Simulation summary

Compound & Case & Method & Remark & Result \\
\hline
W(CO)$_{6}$ adsorbed on fluorinated β-Ga$_{2}$O$_{3}$(010) with 2.9 terminal and 8.7 bridging F per nm² & adsorbed without dissociation, 0.73/nm² & r2SCAN+rVV10 & the surface is metastable, as it has a lower form & shortest bond from adsorbate O to surface Ga 2.35 Å; largest change in W-C bond length on adsorption -0.046 Å; largest change in C-O bond length on adsorption 0.015 Å \\
OH adsorbed on GaN(10-10), with one F on each top Ga and one H on each top N & coverage 1.01 per nm², intact & r2SCAN+rVV10 & a bond of the surface opens & shortest bond from adsorbate O to surface Ga 1.80 Å; d$_{min}$(H···F) for O-H···F hydrogen bonds donated by the adsorbate 1.81 Å; largest change in O-H bond length on adsorption -0.002 Å \\